Simulation summary

compound  space group  system  theory  remark  formation enthalpy [eV]
Al3 Rh4 Ti1  #123  neutral vacant aluminum site (site 3 of 3), 32 atoms per supercell, pure elements as reference  optB88-vdW  doubtful: it includes the strain energy of another functional's geometry  1.65
Al6 Ga2 N7 P1  #156  neutral vacant nitrogen site (site 6 of 7), 48 atoms per supercell, pure elements as reference  PET-OMAD-S (machine-learned potential)  -  4.64
Ag12 Ga1 Zn3  #123  neutral vacant silver site (site 3 of 5), 32 atoms per supercell, pure elements as reference  HSE06  doubtful: it includes the strain energy of another functional's geometry  0.57
ordered CsCl0.75Br0.25  #139  neutral vacant chlorine site (site 1 of 2), 32 atoms per supercell, pure elements as reference  LDA  doubtful: it includes the strain energy of another functional's geometry  5.27
ordered Hg0.6Zn0.4Se  #8  neutral mercury on the selenium site (site 4 of 5), 30 atoms per supercell, pure elements as reference  PET-OMAD-S (machine-learned potential)  -  1.46
GeSi5  P2  neutral Ge vacancy, 48-atom cell, Ge-rich  HSE06  doubtful: it includes the strain energy of another functional's geometry  4.26
Cr5S8  C2/m  neutral Cr vacancy (site 3 of 3), 26-atom cell, Cr-rich  vdW-DF-C09  not the ground state; doubtful: it includes the strain energy of another functional's geometry  2.37
C1 N5 Nb4 Ta2  #12  neutral carbon on the nitrogen site (next to 5 Nb and 1 Ta), 36 atoms per supercell, pure elements as reference  HSE06  doubtful: it includes the strain energy of another functional's geometry  1.22
Ag1 Al7 La2  #99  neutral vacant silver site, 40 atoms per supercell, pure elements as reference  rev-vdW-DF2  doubtful: it includes the strain energy of another functional's geometry  1.12
In10 La2 Ni1  #139  neutral vacant lanthanum site, 26 atoms per supercell, pure elements as reference  vdW-DF-cx  doubtful: it includes the strain energy of another functional's geometry  2.23
InGa6P7  R3  neutral P-on-Ga antisite (site 1 of 2), 28-atom cell, from the pure elements  r2SCAN+D3(BJ)-ATM  -  3.15
NiAl6  R-3  neutral Al vacancy, 63-atom cell, Ni-rich  LDA  doubtful: it includes the strain energy of another functional's geometry  0.61
Ti3ZnN  P63/mmc  neutral N-on-Zn antisite, 30-atom cell, from the pure elements  PBEsol  -  0.47
Al2SSe2  Imm2  neutral Se vacancy, 45-atom cell, from the pure elements  MACE-MPA-0 (machine-learned potential)  -  3.61
La1 Pd3 S4  #223  neutral vacant lanthanum site, 32 atoms per supercell, pure elements as reference  r2SCAN  -  6.90
Ag1 Cs1 F6 Zr1  #149  neutral hydrogen interstitial defect, 27 atoms per supercell, pure elements as reference  r2SCAN  -  1.58
Sb2 Sc1 Y1  #164  neutral interstitial antimony, 36 atoms per supercell, pure elements as reference  PBEsol  -  2.02
Pd2InF8  C2/m  neutral F vacancy (site 3 of 3), 33-atom cell, from the pure elements  PET-MAD-S 1.6 (machine-learned potential)  -  2.92
Ga6 Ge5  #167  neutral interstitial gallium, 44-site supercell, μ_Ga at the Ga-rich limit  HSE06  doubtful: it includes the strain energy of another functional's geometry  2.22
C4 Mo1 Ti6 V1  #160  neutral vacant carbon site (next to 6 Ti), 24 atoms per supercell, pure elements as reference  LDA  doubtful: it includes the strain energy of another functional's geometry  2.88
Al8 Co1 Ti3  #10  neutral vacant aluminum site (site 3 of 5), 24 atoms per supercell, pure elements as reference  r2SCAN+rVV10  -  2.10
Sn3GeSi6  Cm  neutral Si vacancy (site 2 of 6), 30-atom cell, from the pure elements  r2SCAN  doubtful: a label or description may not fit the structure that was computed  1.72
Au1 Sb1 Te2  #65  neutral antimony on the tellurium site, 32 atoms per supercell, pure elements as reference  PET-OMAD-S (machine-learned potential)  -  0.03
Ca2 Rh4 Sb1 Sn3  #115  neutral vacant rhodium site (site 3 of 3), 30 atoms per supercell, pure elements as reference  r2SCAN  -  1.05
Ac1 Na2 Se4 Y1  #10  neutral actinium on the yttrium site, 32 atoms per supercell, pure elements as reference  HSE06  doubtful: it includes the strain energy of another functional's geometry  -0.07
Al3 As4 Ga2 Sb1  #44  neutral arsenic on the aluminum site (site 1 of 3), 30 atoms per supercell, pure elements as reference  LDA  doubtful: it includes the strain energy of another functional's geometry  2.19
Mo1 Nb1 W6  #123  neutral vacant molybdenum site, 32 atoms per supercell, pure elements as reference  r2SCAN+D3(BJ)+SOC  -  4.24
Rh3 Ru1  #139  neutral rhodium on the ruthenium site, 32-site supercell, μ_Rh at the Rh-rich limit  PET-OMAD-S (machine-learned potential)  -  -0.05
Cl6 Hg1 Mn1 Rb2  #148  neutral vacant rubidium site, 30 atoms per supercell, pure elements as reference  LDA  not the ground state; doubtful: it includes the strain energy of another functional's geometry  4.30
Al1 Na1 P2 S6  #43  neutral vacant sulfur site (site 2 of 3), 40 atoms per supercell, pure elements as reference  LDA  doubtful: it includes the strain energy of another functional's geometry  1.84
As1 Bi2 Ti6  #157  neutral arsenic on the bismuth site, 27 atoms per supercell, pure elements as reference  WC  doubtful: it includes the strain energy of another functional's geometry  -1.58
C6 Nb1 Ta5  #164  neutral boron interstitial defect, 48 atoms per supercell, pure elements as reference  HSE06  doubtful: it includes the strain energy of another functional's geometry  3.52